Simulation summary

AlMe2Cl on the (111) face of bare Pt, undissociated, 0.94 molecules/nm² / r²SCAN+rVV10 (remark: partly dissociated, with a bond stretched by over 18%) / shortest bond from adsorbate Al to surface Pt: 2.37 angstrom / shortest bond from adsorbate C to surface Pt: 2.11 angstrom / largest Δd(Al-C) on adsorption: 0.489 angstrom / largest Δd(Al-Cl) on adsorption: -0.013 angstrom / largest Δd(C-H) on adsorption: 0.010 angstrom